DFT results

Pd₃Ga (P6₃/mmc); PET-MAD-S 1.6 (machine-learned potential); elastic stiffness constant C44: 4.03 GPa; polycrystalline Poisson's ratio ν (Hill average): 0.447
ZrTi₃Cu₂Au₆ (I4mm); PBEsol; density of states within about 0.4 eV of the Fermi energy: 0.651 states/eV per atom; degree of spin polarisation around E_F: 18.35 %; maximum local spin moment: 0.336 μB; enthalpy of mixing ΔH_mix from the P4mm end members Zr₂CuAu₃ and Ti₂CuAu₃: 10.57 meV per atom
Fe₂Pt₂PdNi₂ (C2/m), (001) surface plane, 11.7 Å thick film; r2SCAN; surface energy σ: 2.11 J/m²
Nb₅Se₄ (I4/m), As atom occupying a Nb lattice site (As_{Nb}) (12-fold site), 1 in every 15 substituted; PBEsol (remark: doubtful: it relaxed to a cell whose proportions differ from the given one's by over 8%); density of states within about 0.4 eV of the Fermi energy: 0.607 states/eV per atom
Hf₃Zr₂C₄N (R3̄m), neutral vacancy on the Hf sublattice (V_{Hf}) (site 1 of 2), 30-atom simulation cell, with respect to the elemental phases; PBEsol (remark: doubtful: it relaxed to a cell whose proportions differ from the given one's by over 8%); E_f: 9.35 eV
Sr4ZnCdGe4O2S12 (P-4); HSE06; ρ_calc: 3.587 g/cm³; mean nearest-neighbour distance: 2.236 Å; lattice constant a: 9.575 Å; unit cell dimension c: 6.239 Å; average distance d_avg from Zn to the 4 nearest atoms: 2.342 Å; average distance d_avg from Cd to the 4 nearest atoms: 2.505 Å
RaSrS₂ (R3̄m); r2SCAN; lattice constant a: 4.465 Å; unit cell dimension c: 22.06 Å
Sc5SnBi4 (I4/m), (100) surface, 9.4 Å film; LDA; WF: 4.53 eV
Pd7Cu4Ga (P-3m1), (10-10) surface, 11.0 Å film; r2SCAN; mean nearest-neighbour distance: 2.497 Å; distance between the top and bottom atomic planes of the slab: 9.626 Å; shortest interatomic distance: 2.441 Å
PbSe (P63/mmc), (10-10) surface, 14.6 Å film; HSE12+SOC; theoretical band gap E_g: 0.63 eV; vs experiment: bulk PbSe (cubic, Fm-3m): band gap 0.28 eV
Ni₃In (Pm3̄m), Sb atom occupying an In lattice site (Sb_{In}), 1 in every 8 substituted; PBEsol (remark: doubtful: the average over energy may be far from the value at the Fermi level itself, and can even change the other way); degree of spin polarisation around E_F: -20.49 %
Al₃As₂Sb (P6₃mc); HSE12s; theoretical band gap E_g: 1.39 eV